First-principles data

Crystal & Space group & System & Method & Result \\
\hline
Si28C3O & I-43m & no spin & B3LYP & enthalpy of formation 0.18 eV per atom \\
Ag16Cu8TcP7Se32 & P1 & - & r2SCAN & V/N 22.9 Å^3/atom \\
(110)-oriented Ag2BeSnTe4 surface & I-4, #82 & slab: large & the study of adsorption in HSE06+D4 (starting from r²SCAN's structures) & E_ads of CO (HSE06+D4) -0.18 eV \\
ScP3O9 & Cc & - & r2SCAN & B0 47 GPa \\